DFT results

With r2SCAN+rVV10, we obtain for the reaction Si-CH3 + H2S → Si-SH + CH4 of one molecule with one Si-CH3 bond in hydrogenated amorphous silicon carbonitride (SiCN:H) with 39% H (modelled as Si36N22C28H54) (at one 1.87 Å bond picked for a low transition state, with the attacked Si bonded to 1 N and 3 C, and the leaving C to 3 H and 1 Si at angles of 111°, 111° and 112° to the bond) (remark: barely checked against measurements; the glass is a bond-switching model; probably about 0.2 eV too low, to judge by coupled cluster on molecules; the highest of 2 saddles; a higher saddle may lie on the way) a transition-state energy (relative to the free gas and the empty glass) of 1.30 eV and an activation barrier (from the molecule's lowest state beside the bond) of 1.60 eV.

Calculations on MoCl5 adsorbed on a full inhibitor layer of butanethiol (bound by BuSH + OH* → C4H9S* + H2O; 5.7 per nm²) on wurtzite-type CoO(0001) surface with a bridging OH coverage of 5.7 nm⁻² (model of the native oxide of Co) (1.40 nm² supercell, gas pressure 10 Pa) with transition-state theory on optB88-vdW//r2SCAN+rVV10 (remark: not checked against measurements; this method nearly closes the oxide's gap; with estimated vibrations) yield a log10 of the equilibrium fractional coverage by the intact molecule, ignoring reactions (400 °C) of -6.8.

With transition-state theory on optB88-vdW//r2SCAN+rVV10, we obtain for TiCl4 adsorbed on a full inhibitor layer of acetylacetone (enol) (bound by Hacac → C5H7O2* + ½ H2; 3.4 per nm²), less one molecule per cell, on bare TiN(100) (1.78 nm² cell) (remark: not checked against measurements; it binds more strongly between the inhibitors; the adsorbed precursor is ionized, so this holds only at about one per cell; with estimated vibrations) a Arrhenius activation energy of molecular desorption (250 °C) of 0.85 eV, a log10 of the rate constant of molecular desorption in s⁻¹ (150 °C) of 6.1, a log10 of the rate constant of molecular desorption in s⁻¹ (250 °C) of 8.0 and a log10 of the rate constant of molecular desorption in s⁻¹ (350 °C) of 9.3.

With PBEsol, we obtain for Ag_2/α-cristobalite SiO2(101), F coverage 4.9 per nm² (lowest-lying isomer found, unreacted with the support) (remark: the same calculation in r2SCAN+rVV10 missed its lab check) a binding energy per atom against isolated adatoms (positive if bound) of 1.00 eV, an energy to detach one atom as an isolated adatom of 1.99 eV, an energy per atom relative to the bulk metal of 2.04 eV and a binding energy per atom against free atoms (positive if bound) of 1.05 eV.

With RPBE on rescaled r2SCAN geometries, we obtain for a suspended 0.95 nm diameter [001]-oriented nanowire of tetragonal AlTi [P4/mmm, #123] (indices of the four-atom cell, 18 atoms per repeat, as Al9Ti9, 300 K, current along the wire) (remark: not checked against measurements; another spin state competes) a ballistic conductance of 4.00 G₀, a ballistic conductance per cross-sectional area of 0.426 ×10¹⁵ S/m², a ratio to the bulk's ballistic conductance per area of 0.595, a ratio to the bulk's conductivity (at the same constant relaxation time) of 0.312 and a share of the ballistic conductance in the majority spin channel of 49 %.

With r2SCAN with HSE06 band edges, we obtain for interstitial Fe in α-Si3N4 [P31c] (with the pure elements as reservoirs) (remark: a lower state may be missing; not checked against measurements) a formation energy with Fermi level in mid gap of 3.19 eV and a most stable charge with Fermi level in mid gap of 1 e.

With HSE06, we obtain for a stack of SiO2 on the polar faces of 4H-SiC (model 3) (interface 1, the Si face, (0001), of 4H-SiC against SiO2) (remark: one small model of the interface; this method missed its lab check) a valence band offset (VBM of 4H-SiC less that of amorphous SiO2) of 2.53 eV and a conduction band offset (CBM of amorphous SiO2 less that of 4H-SiC) of 1.81 eV.

With PBEsol, we obtain for indium interstitial migration in m-HfO2 (path: the lowest for long-range travel within one plane, charge +3) (remark: not checked against measurements) a migration barrier of 2.36 eV.